First-principles data

At the r2SCAN+D3(BJ)-ATM level, Sr8Pd5Au (I-4) shows a density of states within about 0.4 eV of the Fermi level of 0.462 states/eV per atom.

At the hybrid DFT (HSE06) level, VNbO4 (No. 119) shows a density of states within about 0.4 eV of the Fermi level of 0.013 states/eV per atom and a largest spin moment on one atom of 1.664 μB.

At the BEEF-vdW level, MgCd2S3 (No. 71) shows a calculated band gap of 0.83 eV.

According to DFT (PBEsol), Ga_Al in Ti2Rh2CoCuAl2 (No. 115) (1 in 8) has a density of states within about 0.4 eV of the Fermi level of 0.633 states/eV per atom, a spin polarisation near the Fermi level of 15.77 %, a net spin moment of the cell of 4.777 μB and a largest spin moment on one atom of 0.978 μB.

According to PET-OMat-S (machine-learned potential), Hf2ZrNi4Ge2Si2 (No. 44) has an energy of formation of -0.78 eV per atom.

According to DFT (r2SCAN), a neutral Ga-on-Au antisite in SrAu2ZnGa (I-4m2) (25-atom cell, from the pure elements) has a defect formation energy of 0.27 eV.

At the DFT (PBEsol) level, ScIn2AlN4 (No. 82) shows an energy of formation of -0.76 eV per atom.

At the DFT (PBEsol) level, Pb substituting for Ge in V6AlGe (Pm-3) (1 in 4) shows a density of states within about 0.4 eV of the Fermi level of 1.325 states/eV per atom, a net spin moment of the cell of 0.000 μB and a largest spin moment on one atom of 0.000 μB.

According to hybrid DFT (HSE06), the (110) surface plane of BaCa3Se4 (No. 123) (15.3 Å film) has a mean distance to the nearest neighbour of 2.964 Å, a distance between the film's outermost nuclei of 12.96 Å and a shortest distance between two atoms of 2.876 Å.

According to hybrid DFT (HSE06), the (11-20) surface plane of NbRuGe (No. 187) (8.5 Å film) (remark: doubtful: it includes the strain energy of another functional's geometry) has a surface energy of 2.56 J/m².

According to DFT (r2SCAN), V_Mo^× in Nb2W2MoC5 (No. 156) (40-atom cell, from the pure elements) has a defect formation energy of 5.67 eV.

According to DFT (r2SCAN), the (110) surface plane of Ti2Al3 (No. 83) (4.4 Å film) has a work function of 3.73 eV.

At the hybrid DFT (HSE06) level, the (100) surface plane of RbAuSeS2 (No. 15) (12.1 Å film) (remark: doubtful: the cells may differ in a second way, such as a distortion that only some of them made, so their differences needn't come from the stated change) shows an electron affinity of 2.92 eV.

According to HSE12s, Co substituting for B in CuBC4N4 (P-43m) (1 in 4) has a calculated widest gap near the Fermi level of 1.585 eV, a calculated gap between filled and empty levels of 1.096 eV, a net spin moment of the cell of 2 μB and a largest spin moment on one atom of 1.968 μB.

At the HISS+SOC level, the (100) surface plane of Rb2NiSb2 (No. 63) (11.0 Å film) shows an electron affinity of 3.21 eV.

At the DFT (r2SCAN) level, the (11-20) surface plane of FePd3 (No. 166) (5.4 Å film) shows a density of states within about 0.2 eV of the Fermi level of 0.887 states/eV per atom, a spin polarisation near the Fermi level of -51.23 % and a largest spin moment on one atom of 3.431 μB.